Relaxed structures from a DFT study of an N vacancy near the interface of pseudomorphic Al0.5Ga0.5N on GaN(0001)

They can include metastable forms and reference structures, such as a clean host or a free molecule. Learned potentials proposed many of the starting structures, and made any amorphous part.

A periodic cell (Al40Ga120N159, charge +2, net moment 1 μB), relaxed in r2SCAN:
319
Lattice="12.7344 0 0 0 11.0283 0 0 0 25.6158" pbc="T T T"
N 0 1.84 0.72
N 3.18 1.816 0.669
N 6.368 1.84 0.721
N 9.548 1.837 0.675
N 1.569 4.606 0.67
N 4.791 4.606 0.724
N 7.955 4.595 0.677
N 11.143 4.597 0.722
N 3.184 7.354 0.722
N 6.364 7.351 0.677
N 9.551 7.354 0.721
N 12.731 7.351 0.676
N 1.593 10.111 0.722
N 4.772 10.109 0.677
N 7.96 10.111 0.72
N 11.139 10.109 0.675
Ga 3.178 3.674 0.987
Ga 1.579 0.914 1.328
Ga 4.786 0.908 1.316
Ga 7.969 0.918 1.337
Ga 11.13 0.913 1.325
Ga 6.387 3.67 1.33
Ga 9.544 3.67 1.32
Ga 12.721 3.67 1.328
Ga 1.584 6.45 1.316
Ga 7.957 6.433 1.325
Ga 11.142 6.438 1.336
Ga 4.78 6.455 1.33
Ga 3.187 9.198 1.336
Ga 6.367 9.19 1.32
Ga 9.555 9.193 1.338
Ga 12.722 9.19 1.319
N 1.591 0.931 3.291
N 4.776 0.929 3.284
N 7.957 0.922 3.296
N 11.143 0.92 3.289
N 0.009 3.67 3.291
N 6.364 3.67 3.293
N 9.549 3.669 3.285
N 1.599 6.432 3.284
N 4.768 6.436 3.293
N 7.955 6.431 3.29
N 11.145 6.433 3.297
N 3.185 9.192 3.297
N 6.365 9.194 3.285
N 9.552 9.193 3.296
N 12.732 9.193 3.285
Ga 6.379 1.831 3.945
Ga 9.551 1.833 3.937
Ga 12.72 1.831 3.944
Ga 7.984 4.604 3.94
Ga 11.118 4.602 3.936
Ga 3.182 7.363 3.946
Ga 6.39 7.372 3.94
Ga 9.55 7.358 3.932
Ga 12.713 7.371 3.94
Ga 1.583 10.087 3.937
Ga 4.783 10.088 3.941
Ga 7.964 10.112 3.933
Ga 11.136 10.113 3.936
Ga 3.185 1.674 4
Ga 1.447 4.681 4
Ga 4.924 4.682 3.999
N 3.183 1.841 5.895
N 6.367 1.838 5.889
N 9.55 1.839 5.887
N 12.732 1.838 5.888
N 1.592 4.596 5.895
N 4.774 4.596 5.894
N 7.957 4.595 5.886
N 11.144 4.595 5.883
N 0.002 7.352 5.886
N 3.182 7.357 5.889
N 6.364 7.352 5.886
N 9.55 7.351 5.884
N 1.591 10.114 5.885
N 4.775 10.114 5.887
N 7.958 10.109 5.885
N 11.142 10.109 5.886
Ga 7.965 0.914 6.536
Ga 11.135 0.914 6.536
Ga 3.183 3.678 6.542
Ga 9.55 3.673 6.536
Ga 7.961 6.435 6.536
Ga 11.138 6.435 6.536
Ga 3.182 9.199 6.54
Ga 6.372 9.193 6.537
Ga 9.549 9.189 6.533
Ga 12.729 9.193 6.536
Ga 1.57 0.912 6.551
Ga 4.795 0.913 6.551
Ga 6.385 3.664 6.551
Ga 12.715 3.664 6.55
Ga 1.592 6.456 6.551
Ga 4.773 6.457 6.551
N 1.591 0.92 8.487
N 4.774 0.921 8.485
N 7.957 0.92 8.483
N 11.142 0.92 8.481
N -0.001 3.677 8.486
N 3.183 3.677 8.475
N 6.365 3.677 8.487
N 9.55 3.677 8.48
N 1.591 6.433 8.485
N 4.773 6.433 8.487
N 7.957 6.434 8.48
N 11.142 6.433 8.482
N 0 9.191 8.48
N 3.182 9.191 8.484
N 6.365 9.191 8.481
N 9.549 9.191 8.482
Ga 3.183 1.839 9.133
Ga 6.368 1.836 9.136
Ga 9.551 1.839 9.128
Ga 12.728 1.836 9.135
Ga 1.591 4.596 9.132
Ga 4.774 4.595 9.135
Ga 7.962 4.599 9.13
Ga 11.137 4.597 9.132
Ga 3.181 7.355 9.136
Ga 6.371 7.355 9.13
Ga 9.548 7.353 9.128
Ga 12.731 7.355 9.13
Ga 1.588 10.107 9.134
Ga 4.776 10.108 9.132
Ga 7.958 10.109 9.129
Ga 11.141 10.11 9.127
N 3.184 1.841 11.074
N 6.363 1.837 11.081
N 9.551 1.84 11.073
N 12.731 1.837 11.081
N 1.593 4.596 11.074
N 4.771 4.594 11.079
N 7.959 4.597 11.074
N 11.139 4.594 11.079
N 0.001 7.354 11.074
N 3.18 7.352 11.081
N 6.367 7.354 11.074
N 9.547 7.351 11.078
N 1.588 10.109 11.081
N 4.776 10.111 11.075
N 7.955 10.108 11.078
N 11.143 10.111 11.073
Ga 1.591 0.92 11.717
Ga 4.772 0.918 11.727
Ga 7.96 0.92 11.715
Ga 11.138 0.918 11.726
Ga -0.001 3.678 11.716
Ga 3.18 3.676 11.729
Ga 6.367 3.678 11.716
Ga 9.547 3.675 11.726
Ga 1.588 6.433 11.727
Ga 4.776 6.435 11.717
Ga 7.956 6.433 11.726
Ga 11.142 6.435 11.715
Ga 3.183 9.192 11.717
Ga 6.364 9.19 11.726
Ga 9.55 9.191 11.713
Ga 12.73 9.19 11.726
N 1.622 0.938 13.663
N 4.742 0.902 13.687
N 7.989 0.938 13.662
N 11.11 0.902 13.685
N 0.031 3.695 13.663
N 3.151 3.659 13.687
N 6.397 3.695 13.663
N 9.518 3.659 13.685
N 1.559 6.415 13.686
N 7.926 6.416 13.685
N 4.805 6.452 13.663
N 11.173 6.452 13.662
N 3.214 9.209 13.664
N 6.334 9.173 13.686
N 9.581 9.209 13.661
N 12.702 9.173 13.686
Ga 0 1.84 14.284
Al 3.182 1.839 14.273
Ga 6.367 1.84 14.284
Al 9.55 1.839 14.27
Al 1.591 4.596 14.272
Ga 4.775 4.596 14.285
Al 7.958 4.596 14.27
Ga 11.142 4.597 14.283
Ga 3.183 7.353 14.284
Al 6.366 7.353 14.271
Ga 9.551 7.354 14.282
Al 12.733 7.353 14.27
Ga 1.591 10.111 14.284
Al 4.774 10.11 14.271
Ga 7.959 10.111 14.282
Al 11.141 10.11 14.269
N 3.149 1.82 16.167
N 9.516 1.819 16.163
N 0.028 1.856 16.241
N 6.395 1.856 16.241
N 1.558 4.576 16.166
N 4.803 4.612 16.242
N 7.924 4.576 16.164
N 11.171 4.613 16.239
N 6.332 7.333 16.165
N 12.7 7.333 16.164
N 3.212 7.369 16.241
N 9.579 7.37 16.238
N 1.62 10.127 16.24
N 4.741 10.091 16.165
N 7.987 10.127 16.238
N 11.108 10.091 16.163
Al 1.595 0.922 16.804
Ga 4.766 0.915 16.808
Al 7.962 0.922 16.801
Ga 11.133 0.915 16.805
Al 0.003 3.679 16.804
Ga 3.174 3.672 16.809
Al 6.37 3.679 16.803
Ga 9.541 3.672 16.805
Ga 1.582 6.429 16.808
Al 4.778 6.436 16.804
Ga 7.95 6.429 16.805
Al 11.145 6.436 16.801
Al 3.186 9.194 16.802
Ga 6.358 9.186 16.805
Al 9.553 9.193 16.801
Ga 12.724 9.186 16.805
N 1.626 0.94 18.701
N 7.992 0.94 18.697
N 0.034 3.697 18.701
N 6.399 3.697 18.701
N 4.809 6.453 18.701
N 11.175 6.454 18.697
N 3.217 9.211 18.698
N 9.584 9.211 18.697
N 4.741 0.901 18.771
N 11.109 0.901 18.767
N 3.15 3.658 18.774
N 9.517 3.658 18.767
N 1.558 6.414 18.771
N 7.926 6.415 18.767
N 6.334 9.172 18.767
N 12.7 9.172 18.767
Ga 0.004 1.842 19.328
Al 3.178 1.836 19.333
Ga 6.375 1.842 19.327
Al 9.545 1.836 19.328
Al 1.586 4.593 19.333
Ga 4.781 4.6 19.332
Al 7.954 4.594 19.328
Ga 11.147 4.601 19.328
Ga 3.189 7.358 19.328
Al 6.363 7.351 19.329
Ga 9.556 7.358 19.329
Al 12.727 7.351 19.328
Ga 1.597 10.113 19.328
Al 4.77 10.106 19.328
Ga 7.965 10.114 19.328
Al 11.136 10.107 19.328
N 3.147 1.819 21.238
N 9.514 1.818 21.226
N 1.556 4.575 21.237
N 7.923 4.576 21.226
N 6.332 7.333 21.226
N 12.695 7.333 21.226
N 4.739 10.088 21.226
N 11.105 10.089 21.226
N 0.028 1.856 21.296
N 6.399 1.856 21.297
N 4.804 4.613 21.309
N 11.171 4.614 21.296
N 3.213 7.372 21.297
N 9.58 7.371 21.296
N 1.621 10.126 21.296
N 7.989 10.128 21.296
Ga 4.772 0.91 21.846
Ga 1.58 6.437 21.846
Al 1.588 0.918 21.85
Al 7.964 0.92 21.855
Ga 11.13 0.913 21.852
Ga 3.173 3.672 21.852
Al 6.376 3.676 21.85
Ga 9.541 3.671 21.852
Al 12.729 3.676 21.85
Al 4.779 6.443 21.85
Ga 7.951 6.429 21.853
Al 11.143 6.436 21.856
Al 3.186 9.195 21.855
Ga 6.36 9.186 21.853
Al 9.553 9.193 21.856
Ga 12.722 9.187 21.852
N 1.619 0.934 23.755
N 4.746 0.894 23.819
N 7.994 0.94 23.757
N 11.106 0.899 23.82
N 0.026 3.695 23.755
N 6.409 3.694 23.757
N 9.515 3.656 23.821
N 1.554 6.422 23.819
N 7.924 6.413 23.822
N 4.811 6.463 23.757
N 11.176 6.454 23.758
N 3.218 9.212 23.759
N 6.334 9.171 23.822
N 9.585 9.211 23.757
N 12.696 9.172 23.821
N 3.148 3.657 23.859
Al 3.18 1.806 24.346
Al 1.561 4.609 24.346
Ga 4.808 4.615 24.332
Ga 6.377 1.836 24.372
Al 9.547 1.836 24.385
Ga 12.73 1.838 24.37
Al 7.963 4.597 24.385
Ga 11.138 4.601 24.373
Ga 3.185 7.361 24.371
Al 6.371 7.356 24.384
Ga 9.554 7.358 24.376
Al 12.724 7.356 24.383
Ga 1.591 10.105 24.373
Al 4.776 10.102 24.383
Ga 7.966 10.112 24.376
Al 11.136 10.109 24.385

A periodic cell (Al40Ga120N159, charge +3), relaxed in r2SCAN:
319
Lattice="12.7344 0 0 0 11.0283 0 0 0 25.6158" pbc="T T T"
N 0.001 1.841 0.718
N 3.18 1.802 0.656
N 6.367 1.84 0.719
N 9.548 1.837 0.671
N 1.557 4.614 0.656
N 4.799 4.612 0.714
N 7.955 4.596 0.673
N 11.142 4.599 0.718
N 3.184 7.354 0.72
N 6.366 7.351 0.673
N 9.551 7.356 0.718
N 12.729 7.353 0.672
N 1.593 10.109 0.719
N 4.772 10.107 0.673
N 7.962 10.114 0.716
N 11.137 10.112 0.671
Ga 3.178 3.675 0.764
Ga 1.578 0.913 1.312
Ga 4.787 0.907 1.3
Ga 7.97 0.919 1.331
Ga 11.13 0.914 1.318
Ga 6.388 3.671 1.314
Ga 9.545 3.669 1.304
Ga 12.72 3.671 1.312
Ga 7.959 6.433 1.314
Ga 11.14 6.439 1.326
Ga 1.581 6.452 1.3
Ga 4.782 6.456 1.314
Ga 3.187 9.198 1.327
Ga 6.372 9.191 1.304
Ga 9.555 9.195 1.331
Ga 12.718 9.192 1.304
N 1.581 0.923 3.284
N 4.787 0.92 3.276
N 7.957 0.926 3.293
N 11.144 0.924 3.286
N -0.001 3.666 3.283
N 6.375 3.666 3.285
N 9.549 3.661 3.274
N 1.595 6.449 3.277
N 7.957 6.429 3.286
N 11.144 6.431 3.293
N 4.773 6.453 3.286
N 3.185 9.192 3.297
N 6.378 9.199 3.274
N 9.552 9.195 3.292
N 12.719 9.199 3.274
Ga 9.552 1.829 3.937
Ga 8.013 4.603 3.938
Ga 11.09 4.602 3.933
Ga 6.413 7.397 3.938
Ga 9.55 7.364 3.931
Ga 12.69 7.397 3.938
Ga 1.566 10.062 3.935
Ga 4.801 10.062 3.939
Ga 7.973 10.119 3.933
Ga 11.129 10.12 3.936
Ga 6.385 1.829 3.953
Ga 12.715 1.829 3.953
Ga 3.183 7.366 3.954
Ga 3.185 1.461 4.064
Ga 1.263 4.79 4.063
Ga 5.106 4.788 4.06
N 3.184 1.835 5.897
N 6.369 1.839 5.892
N 9.551 1.841 5.886
N 12.732 1.839 5.891
N 1.587 4.602 5.896
N 4.78 4.602 5.895
N 7.957 4.595 5.882
N 11.145 4.595 5.88
N 0.003 7.353 5.882
N 3.183 7.359 5.892
N 6.365 7.353 5.883
N 9.55 7.351 5.882
N 1.59 10.115 5.881
N 4.776 10.115 5.884
N 7.959 10.11 5.883
N 11.142 10.11 5.885
Ga 7.97 0.912 6.543
Ga 11.13 0.913 6.543
Ga 3.184 3.68 6.533
Ga 9.551 3.672 6.544
Ga 7.965 6.437 6.542
Ga 11.136 6.436 6.541
Ga 3.183 9.204 6.548
Ga 6.377 9.196 6.545
Ga 9.55 9.189 6.538
Ga 12.725 9.196 6.544
Ga 1.556 0.908 6.571
Ga 4.81 0.908 6.571
Ga 6.397 3.657 6.571
Ga 12.703 3.657 6.57
Ga 1.593 6.473 6.571
Ga 4.773 6.473 6.571
N 1.59 0.921 8.494
N 4.775 0.921 8.492
N 7.957 0.921 8.485
N 11.142 0.921 8.483
N -0.001 3.677 8.494
N 3.183 3.678 8.461
N 6.366 3.677 8.494
N 9.55 3.679 8.482
N 1.592 6.436 8.492
N 4.773 6.436 8.494
N 7.957 6.434 8.48
N 11.142 6.434 8.482
N 0.001 9.192 8.482
N 3.182 9.193 8.486
N 6.365 9.192 8.482
N 9.55 9.191 8.482
Ga 3.184 1.841 9.14
Ga 6.372 1.836 9.149
Ga 9.551 1.84 9.136
Ga 12.726 1.836 9.149
Ga 1.592 4.597 9.139
Ga 4.773 4.596 9.142
Ga 7.964 4.602 9.14
Ga 11.136 4.6 9.143
Ga 3.182 7.358 9.15
Ga 6.374 7.357 9.14
Ga 9.549 7.355 9.135
Ga 12.728 7.357 9.14
Ga 1.588 10.105 9.145
Ga 4.777 10.107 9.143
Ga 7.96 10.109 9.137
Ga 11.14 10.111 9.134
N 3.185 1.843 11.075
N 6.364 1.838 11.086
N 9.552 1.841 11.077
N 12.731 1.838 11.086
N 1.595 4.597 11.075
N 4.77 4.594 11.081
N 7.96 4.598 11.078
N 11.139 4.595 11.084
N 0.001 7.355 11.078
N 3.18 7.353 11.087
N 6.368 7.355 11.078
N 9.547 7.352 11.08
N 1.589 10.11 11.085
N 4.776 10.112 11.08
N 7.955 10.109 11.081
N 11.144 10.112 11.075
Ga 1.592 0.922 11.725
Ga 4.772 0.92 11.735
Ga 7.961 0.92 11.723
Ga 11.138 0.918 11.734
Ga 0 3.679 11.724
Ga 3.18 3.677 11.738
Ga 6.368 3.679 11.724
Ga 9.548 3.676 11.734
Ga 1.588 6.433 11.735
Ga 4.777 6.435 11.724
Ga 7.957 6.434 11.733
Ga 11.141 6.436 11.723
Ga 3.184 9.194 11.727
Ga 6.365 9.191 11.734
Ga 9.551 9.192 11.72
Ga 12.73 9.191 11.734
N 1.623 0.94 13.667
N 4.742 0.903 13.69
N 7.989 0.939 13.666
N 11.111 0.903 13.689
N 0.032 3.697 13.667
N 3.151 3.66 13.691
N 6.396 3.697 13.667
N 9.519 3.66 13.689
N 1.56 6.416 13.69
N 7.927 6.417 13.689
N 4.806 6.452 13.667
N 11.173 6.453 13.666
N 3.214 9.21 13.669
N 6.335 9.174 13.69
N 9.581 9.21 13.664
N 12.703 9.174 13.69
Ga 0 1.841 14.289
Al 3.183 1.84 14.279
Ga 6.367 1.841 14.289
Al 9.55 1.84 14.275
Al 1.591 4.597 14.279
Ga 4.776 4.598 14.291
Al 7.958 4.597 14.276
Ga 11.143 4.598 14.288
Al -0.001 7.354 14.276
Ga 3.184 7.354 14.29
Al 6.366 7.354 14.276
Ga 9.551 7.355 14.287
Ga 1.592 10.112 14.289
Al 4.775 10.111 14.277
Ga 7.96 10.111 14.287
Al 11.141 10.111 14.274
N 3.15 1.822 16.172
N 9.517 1.82 16.166
N 0.029 1.857 16.245
N 6.395 1.857 16.245
N 1.559 4.577 16.172
N 4.803 4.613 16.247
N 7.924 4.577 16.168
N 11.172 4.613 16.243
N 6.332 7.334 16.168
N 12.701 7.334 16.168
N 3.212 7.37 16.246
N 9.579 7.371 16.241
N 1.62 10.129 16.244
N 4.741 10.093 16.169
N 7.987 10.128 16.241
N 11.108 10.091 16.166
Al 1.595 0.924 16.808
Ga 4.766 0.916 16.811
Al 7.963 0.923 16.803
Ga 11.133 0.915 16.806
Al 0.003 3.681 16.807
Ga 3.174 3.673 16.814
Al 6.37 3.681 16.807
Ga 9.542 3.672 16.806
Ga 1.582 6.429 16.811
Al 4.779 6.437 16.807
Ga 7.95 6.43 16.807
Al 11.145 6.438 16.803
Al 3.187 9.195 16.804
Ga 6.359 9.187 16.807
Al 9.554 9.194 16.803
Ga 12.724 9.188 16.807
N 1.627 0.942 18.706
N 7.993 0.94 18.699
N 0.035 3.699 18.706
N 6.399 3.699 18.706
N 4.809 6.453 18.706
N 11.175 6.455 18.698
N 3.217 9.212 18.7
N 9.584 9.212 18.698
N 4.741 0.903 18.776
N 11.109 0.902 18.768
N 3.151 3.659 18.782
N 9.517 3.659 18.768
N 1.558 6.414 18.776
N 7.927 6.417 18.768
N 6.335 9.173 18.769
N 12.701 9.174 18.768
Ga 0.003 1.842 19.325
Al 3.178 1.837 19.336
Ga 6.376 1.842 19.324
Al 9.546 1.837 19.326
Al 1.586 4.594 19.335
Ga 4.782 4.601 19.332
Al 7.956 4.596 19.326
Ga 11.146 4.603 19.325
Ga 3.189 7.36 19.325
Al 6.365 7.352 19.326
Ga 9.556 7.359 19.326
Al 12.726 7.352 19.326
Ga 1.597 10.112 19.325
Al 4.771 10.106 19.326
Ga 7.966 10.115 19.326
Al 11.136 10.108 19.327
N 3.148 1.822 21.249
N 9.514 1.82 21.226
N 1.558 4.575 21.248
N 7.925 4.578 21.225
N 6.334 7.334 21.226
N 12.694 7.335 21.225
N 4.74 10.087 21.226
N 11.105 10.09 21.225
N 0.026 1.856 21.295
N 6.401 1.856 21.296
N 4.803 4.613 21.32
N 11.17 4.616 21.294
N 3.213 7.375 21.297
N 9.58 7.372 21.296
N 1.621 10.126 21.296
N 7.99 10.129 21.296
Al 1.583 0.915 21.843
Ga 4.778 0.908 21.837
Al 7.966 0.92 21.849
Ga 11.129 0.913 21.846
Ga 3.174 3.673 21.849
Al 6.382 3.675 21.842
Ga 9.542 3.672 21.845
Al 12.724 3.675 21.842
Ga 1.579 6.444 21.837
Al 4.78 6.449 21.842
Ga 7.953 6.431 21.847
Al 11.142 6.438 21.85
Al 3.186 9.197 21.849
Ga 6.363 9.187 21.846
Ga 12.72 9.188 21.846
Al 9.553 9.193 21.851
N 1.613 0.93 23.749
N 0.018 3.693 23.749
N 4.753 0.889 23.813
N 7.996 0.941 23.755
N 11.105 0.9 23.818
N 6.418 3.691 23.751
N 9.516 3.656 23.819
N 1.552 6.432 23.813
N 7.925 6.414 23.82
N 4.813 6.473 23.752
N 11.175 6.455 23.756
N 3.218 9.214 23.757
N 6.337 9.173 23.82
N 9.585 9.212 23.755
N 12.694 9.174 23.819
N 3.149 3.658 23.905
Al 3.18 1.778 24.322
Al 1.536 4.625 24.322
Ga 4.837 4.632 24.305
Ga 6.38 1.834 24.363
Al 9.548 1.837 24.377
Ga 12.727 1.836 24.361
Al 7.969 4.598 24.376
Ga 11.133 4.603 24.364
Ga 3.184 7.364 24.363
Al 6.377 7.361 24.376
Ga 9.554 7.36 24.368
Al 12.719 7.361 24.375
Ga 1.588 10.101 24.364
Al 4.779 10.099 24.375
Ga 7.968 10.114 24.367
Al 11.134 10.111 24.377

A periodic cell (Al40Ga120N159, charge +3), relaxed in HSE06:
319
Lattice="12.7344 0 0 0 11.0283 0 0 0 25.6158" pbc="T T T"
N 3.18 1.799 0.648
N 1.556 4.613 0.648
N 0.002 1.84 0.715
N 6.367 1.839 0.716
N 9.547 1.835 0.669
Ga 3.178 3.674 0.717
N 4.799 4.61 0.705
N 7.955 4.594 0.67
N 11.142 4.597 0.714
N 6.365 7.349 0.671
N 3.184 7.351 0.717
N 9.551 7.354 0.715
N 12.728 7.351 0.67
N 1.592 10.107 0.716
N 4.772 10.105 0.671
N 7.962 10.113 0.712
N 11.137 10.111 0.668
Ga 1.579 0.911 1.307
Ga 4.785 0.905 1.293
Ga 7.969 0.918 1.326
Ga 11.13 0.913 1.312
Ga 6.385 3.67 1.308
Ga 9.545 3.667 1.298
Ga 12.72 3.67 1.306
Ga 1.581 6.449 1.293
Ga 7.959 6.431 1.308
Ga 11.14 6.437 1.321
Ga 4.781 6.452 1.309
Ga 3.187 9.195 1.323
Ga 6.372 9.19 1.298
Ga 9.554 9.194 1.326
Ga 12.718 9.191 1.298
N 1.581 0.92 3.282
N 4.785 0.917 3.274
N 7.956 0.925 3.291
N 11.145 0.923 3.283
N -0.001 3.665 3.281
N 6.374 3.665 3.283
N 9.549 3.658 3.27
N 1.593 6.447 3.274
N 7.957 6.426 3.283
N 11.144 6.428 3.29
N 4.774 6.451 3.284
N 3.185 9.19 3.294
N 6.38 9.198 3.27
N 9.552 9.193 3.289
N 12.717 9.198 3.27
Ga 9.552 1.828 3.933
Ga 12.715 1.827 3.95
Ga 8.015 4.6 3.933
Ga 11.087 4.598 3.928
Ga 6.414 7.398 3.933
Ga 9.55 7.362 3.927
Ga 12.688 7.398 3.933
Ga 1.563 10.058 3.93
Ga 4.803 10.058 3.934
Ga 7.973 10.118 3.928
Ga 11.128 10.119 3.932
Ga 6.384 1.827 3.95
Ga 3.182 7.363 3.951
Ga 3.185 1.44 4.068
Ga 1.247 4.798 4.067
Ga 5.121 4.796 4.065
N 3.184 1.832 5.895
N 6.368 1.838 5.891
N 9.551 1.839 5.883
N 12.732 1.838 5.89
N 1.587 4.6 5.895
N 4.78 4.6 5.893
N 7.956 4.593 5.88
N 11.146 4.593 5.877
N 9.55 7.349 5.879
N 0.003 7.351 5.879
N 3.183 7.356 5.891
N 6.364 7.351 5.88
N 1.59 10.114 5.878
N 4.776 10.114 5.881
N 7.959 10.108 5.881
N 11.142 10.109 5.882
Ga 7.97 0.911 6.541
Ga 11.131 0.911 6.541
Ga 3.184 3.678 6.532
Ga 9.551 3.67 6.542
Ga 7.964 6.435 6.539
Ga 11.136 6.435 6.539
Ga 3.182 9.202 6.545
Ga 6.377 9.194 6.542
Ga 9.55 9.187 6.535
Ga 12.725 9.194 6.542
Ga 1.556 0.905 6.571
Ga 4.81 0.906 6.571
Ga 6.397 3.655 6.57
Ga 12.703 3.655 6.57
Ga 1.593 6.471 6.571
Ga 4.773 6.471 6.571
N 1.59 0.919 8.495
N 4.775 0.919 8.493
N 7.957 0.919 8.484
N 11.142 0.919 8.482
N -0.001 3.675 8.494
N 3.183 3.676 8.46
N 6.366 3.675 8.494
N 9.55 3.677 8.481
N 1.592 6.434 8.492
N 4.773 6.434 8.495
N 7.957 6.433 8.479
N 11.143 6.432 8.481
N 0.001 9.19 8.481
N 3.182 9.192 8.485
N 6.365 9.19 8.481
N 9.55 9.19 8.481
Ga 3.184 1.839 9.14
Ga 6.372 1.834 9.149
Ga 9.551 1.838 9.135
Ga 12.725 1.834 9.149
Ga 1.592 4.596 9.139
Ga 4.773 4.594 9.142
Ga 7.964 4.6 9.14
Ga 11.136 4.598 9.142
Ga 3.182 7.357 9.15
Ga 6.374 7.355 9.14
Ga 9.549 7.353 9.134
Ga 12.728 7.355 9.14
Ga 1.588 10.104 9.145
Ga 4.777 10.105 9.142
Ga 7.96 10.108 9.136
Ga 11.14 10.109 9.133
N 3.185 1.842 11.077
N 6.364 1.837 11.088
N 9.552 1.839 11.077
N 12.731 1.837 11.088
N 1.595 4.595 11.076
N 4.77 4.593 11.082
N 7.96 4.596 11.079
N 11.139 4.594 11.085
N 9.547 7.35 11.08
N 0.001 7.353 11.079
N 3.18 7.352 11.088
N 6.368 7.353 11.079
N 1.589 10.108 11.086
N 4.776 10.11 11.081
N 7.955 10.107 11.082
N 11.144 10.11 11.076
Ga 1.592 0.92 11.725
Ga 4.772 0.918 11.736
Ga 7.961 0.918 11.723
Ga 11.137 0.916 11.734
Ga 0 3.678 11.724
Ga 3.18 3.675 11.739
Ga 6.368 3.678 11.724
Ga 9.547 3.674 11.734
Ga 1.587 6.432 11.735
Ga 4.777 6.434 11.725
Ga 7.957 6.432 11.734
Ga 11.142 6.435 11.723
Ga 3.184 9.192 11.728
Ga 6.365 9.189 11.735
Ga 9.551 9.191 11.719
Ga 12.729 9.189 11.735
N 1.622 0.937 13.669
N 4.743 0.902 13.692
N 7.988 0.937 13.668
N 11.112 0.902 13.691
N 0.031 3.694 13.668
N 3.152 3.659 13.693
N 6.396 3.694 13.668
N 9.52 3.659 13.691
N 1.561 6.415 13.692
N 4.804 6.45 13.669
N 7.928 6.416 13.69
N 11.172 6.451 13.667
N 3.213 9.208 13.671
N 6.335 9.173 13.691
N 9.58 9.208 13.665
N 12.704 9.173 13.691
Ga 0.002 1.84 14.291
Al 3.181 1.838 14.28
Ga 6.369 1.84 14.291
Al 9.549 1.837 14.276
Al 1.59 4.594 14.28
Ga 4.777 4.596 14.293
Al 7.957 4.595 14.276
Ga 11.144 4.597 14.29
Ga 3.185 7.353 14.292
Al 6.365 7.351 14.277
Ga 9.552 7.354 14.288
Al 12.732 7.351 14.277
Ga 1.593 10.111 14.292
Al 4.774 10.109 14.278
Ga 7.961 10.11 14.289
Al 11.14 10.108 14.275
N 3.15 1.821 16.174
N 9.518 1.819 16.168
N 0.029 1.855 16.247
N 6.394 1.855 16.247
N 1.56 4.576 16.174
N 4.802 4.611 16.249
N 7.925 4.576 16.17
N 11.171 4.611 16.245
N 6.333 7.333 16.17
N 12.702 7.333 16.17
N 3.211 7.368 16.248
N 9.578 7.369 16.242
N 1.619 10.127 16.246
N 4.742 10.092 16.171
N 7.987 10.126 16.242
N 11.109 10.09 16.168
Al 1.597 0.923 16.808
Ga 4.765 0.914 16.811
Al 7.964 0.921 16.803
Ga 11.132 0.913 16.806
Al 0.004 3.68 16.808
Ga 3.173 3.671 16.814
Al 6.371 3.68 16.807
Ga 9.541 3.67 16.806
Ga 1.581 6.427 16.811
Al 4.78 6.436 16.807
Ga 7.949 6.428 16.806
Al 11.146 6.436 16.803
Al 3.188 9.194 16.804
Ga 6.358 9.185 16.807
Al 9.555 9.193 16.803
Ga 12.723 9.185 16.806
N 1.627 0.94 18.708
N 7.992 0.938 18.699
N 0.035 3.697 18.707
N 6.398 3.697 18.707
N 4.809 6.45 18.707
N 11.174 6.453 18.699
N 3.216 9.21 18.7
N 9.584 9.21 18.699
N 4.741 0.902 18.777
N 11.11 0.9 18.768
N 3.151 3.658 18.783
N 9.518 3.658 18.768
N 1.559 6.413 18.777
N 7.927 6.415 18.768
N 6.335 9.172 18.768
N 12.701 9.172 18.768
Ga 0.004 1.841 19.323
Al 3.177 1.835 19.335
Ga 6.377 1.841 19.323
Al 9.545 1.835 19.325
Al 1.585 4.592 19.335
Ga 4.782 4.599 19.331
Al 7.955 4.594 19.324
Ga 11.146 4.602 19.323
Ga 3.19 7.359 19.323
Al 6.364 7.35 19.325
Ga 9.557 7.358 19.325
Al 12.725 7.35 19.324
Ga 1.597 10.111 19.323
Al 4.77 10.104 19.325
Ga 7.967 10.113 19.325
Al 11.135 10.106 19.325
N 9.515 1.819 21.224
N 7.926 4.577 21.224
N 6.335 7.333 21.224
N 12.695 7.334 21.224
N 4.741 10.086 21.225
N 11.105 10.089 21.224
N 3.149 1.821 21.25
N 0.026 1.854 21.293
N 6.401 1.853 21.294
N 1.56 4.574 21.25
N 4.802 4.611 21.321
N 11.169 4.614 21.293
N 3.213 7.373 21.294
N 9.58 7.37 21.294
N 1.62 10.124 21.294
N 7.989 10.127 21.294
Al 1.583 0.914 21.839
Ga 4.779 0.905 21.833
Al 7.967 0.919 21.847
Ga 11.128 0.911 21.843
Ga 3.174 3.671 21.848
Al 6.384 3.673 21.838
Ga 9.541 3.669 21.842
Al 12.725 3.673 21.839
Ga 1.578 6.443 21.833
Al 4.782 6.45 21.838
Ga 7.952 6.429 21.844
Al 11.143 6.437 21.847
Al 3.187 9.196 21.846
Ga 6.362 9.185 21.843
Al 9.554 9.192 21.848
Ga 12.719 9.186 21.843
N 1.611 0.926 23.745
N 0.016 3.69 23.745
N 6.42 3.689 23.747
N 4.814 6.474 23.748
N 4.755 0.886 23.808
N 7.995 0.939 23.753
N 11.105 0.899 23.815
N 9.517 3.654 23.816
N 1.551 6.433 23.808
N 7.926 6.413 23.817
N 11.174 6.453 23.754
N 3.217 9.212 23.755
N 6.338 9.172 23.817
N 9.585 9.21 23.753
N 12.694 9.172 23.816
N 3.15 3.657 23.914
Al 3.18 1.769 24.316
Al 1.529 4.627 24.316
Ga 4.845 4.635 24.298
Ga 6.381 1.832 24.359
Al 9.547 1.834 24.374
Ga 12.727 1.835 24.357
Al 7.969 4.596 24.372
Ga 11.133 4.601 24.36
Ga 3.185 7.363 24.358
Al 6.377 7.36 24.372
Ga 9.554 7.359 24.364
Al 12.717 7.359 24.371
Ga 1.588 10.099 24.36
Al 4.779 10.096 24.371
Ga 7.969 10.113 24.363
Al 11.133 10.109 24.374
